Calculated properties

formula; symmetry; case; theory; remark; result
TaNbSe8; P422; (100) surface, 17.6 Å film; MACE-MPA-0 (machine-learned potential); -; surface formation energy 0.06 J m-2
MnGa2O4; C2/m; (110) surface, 11.5 Å film; N12; not the ground state; E_vac − E_CBM 3.70 eV